First-principles data

| crystal | space group | method | calculated minimum direct energy gap [eV] |
|---|---|---|---|
| CsNaGeF6 | P312 | HSE06 | 8.312 |
| Sc3SbSTe5 | R3m | MGGAC | 0.815 |